First-principles data

According to optPBE-vdW, a neutral sulfur self-interstitial (S_{i}) in CaLa5S8 in I-4 (supercell of 28 atoms) has a DOS within ~0.4 eV of E_F of 0.049 states/eV per atom.
According to DFT-r2SCAN, substitutional phosphorus on the bismuth site (P_{Bi}) in InBi in P4/nmm (with 6.25% phosphorus) (remark: doubtful: it relaxed to a cell whose proportions differ from the given one's by over 8%) has a DOS within ~0.4 eV of E_F of 0.298 states/eV per atom.
At the DFT-PBEsol level, Sb substituting for Nb in Nb3Au in Pm-3n (2.08% Sb) shows a DOS within ~0.4 eV of E_F of 1.081 states/eV per atom.
According to r²SCAN+rVV10, IrRhNi2 in I-4m2 has a DOS within ~0.4 eV of E_F of 1.253 states/eV per atom.
At the MS1 level, BaAu3Bi3 in P63/m shows a DOS within ~0.4 eV of E_F of 0.378 states/eV per atom.
At the DFT-r2SCAN level, PbRu2ZrO6 in R3 shows a DOS within ~0.4 eV of E_F of 0.422 states/eV per atom, a spin polarisation near the Fermi level of -78.82 % and a maximum spin magnetic moment on a single atom of 0.669 Bohr magnetons.
According to DFT-PBEsol, a neutral missing palladium atom (v_{Pd}) (next to 4 Mg, 6 Pd and 4 Sc) in MgSc2Pd3 in P4/mmm (supercell of 24 atoms) has a DOS within ~0.4 eV of E_F of 0.568 states/eV per atom.
According to DFT-r2SCAN, a neutral Al vacancy in Ir7Al in Fm-3m (32-atom cell) (remark: doubtful) has a DOS within ~0.4 eV of E_F of 0.750 states/eV per atom.
According to DFT-PBEsol, Mg3PtPd2 in P4/mmm has a DOS within ~0.4 eV of E_F of 0.256 states/eV per atom.
At the mBEEF level, a neutral missing calcium atom (v_{Ca}) (9-fold site) in Ca3Pt2Ge3 in P21/m (supercell of 32 atoms) shows a DOS within ~0.4 eV of E_F of 0.478 states/eV per atom.
According to HSEsol, a neutral platinum-on-selenium antisite (Pt_{Se}) (site 1 of 4) in TaPt3Se8 in P-3m1 (supercell of 36 atoms) has a DOS within ~0.4 eV of E_F of 0.171 states/eV per atom.
At the DFT-PBEsol level, substitutional iron on the rhodium site (Fe_{Rh}) in V7Rh in Im-3m (site fraction 1/4) shows a DOS within ~0.4 eV of E_F of 1.221 states/eV per atom.
According to HISS, Zr3In2Al in P4/mmm has a DOS within ~0.4 eV of E_F of 0.498 states/eV per atom.
At the DFT-r2SCAN level, substitutional cobalt on the nickel site (Co_{Ni}) (site 1 of 2) in SrNi4O8 in R-3m (with 25% cobalt) shows a DOS within ~0.4 eV of E_F of 0.390 states/eV per atom, a spin polarisation near the Fermi level of 90.54 %, a net spin magnetization integrated over the cell of 1 Bohr magnetons and a maximum spin magnetic moment on a single atom of 0.366 Bohr magnetons.
According to DFT-r2SCAN, a neutral Si vacancy in Ti3FeAl3Si2 in P31m (27-atom cell) has a DOS within ~0.4 eV of E_F of 0.716 states/eV per atom.
At the r²SCAN-L level, ordered Hf0.5Zr0.5PtPd2 in P4/mmm shows a DOS within ~0.4 eV of E_F of 0.499 states/eV per atom.